Simulation summary

With r2SCAN+rVV10, we obtain for K3AsSe3 (space group P213) a net magnetic moment μ of 0.00 μ_B/atom.

With DFT (r2SCAN), we obtain for Pt3Ge (space group C2/m) a net magnetic moment μ of 0.00 μ_B/atom.

With r2SCANh, we obtain for Sr24Ti7SnO40 (space group I-4m2) a net magnetic moment μ of 0.00 μ_B/atom.

Calculations on Ra3SiO5 (space group I4/mcm) with DFT (r2SCAN) yield a net magnetic moment μ of 0.00 μ_B/atom.

Calculations on tristrontium tungstate (space group P2_1/c) with r2SCANh yield a net magnetic moment μ of 0.00 μ_B/atom.

Calculations on Sc3MgC (space group Pm-3m) with DFT-LDA (remark: the magnetic order is undecided) yield a net magnetic moment μ of 0.13 μ_B/atom.

Calculations on BaCe(CO3)2F (space group R-3m) with r2SCAN+rVV10 (remark: the magnetic order is undecided) yield a net magnetic moment μ of 0.09 μ_B/atom.

With DFT (r2SCAN), we obtain for BaZnGeSe4 (space group Ama2) a net magnetic moment μ of 0.00 μ_B/atom.

With r2SCAN+rVV10, we obtain for germanium ditelluride (space group P2_1/c) a net magnetic moment μ of 0.00 μ_B/atom.

Calculations on Y27AsN26 (space group Fm-3m) with r2SCANh yield a net magnetic moment μ of 0.00 μ_B/atom.

With r2SCAN+rVV10, we obtain for CaAl2O4 (space group P21/c) a net magnetic moment μ of 0.00 μ_B/atom.

With DFT (r2SCAN), we obtain for BaCuSn3 (space group Cmmm) a net magnetic moment μ of 0.00 μ_B/atom.